Task: estimate the r²SCAN result for Lu2VPO8 in I-4m2 (remark: doubtful: it includes the strain energy of another functional's geometry).
Answer: mixing energy relative to LuPO4 and LuVO4 in the I41/amd structure 7.985 meV atom⁻¹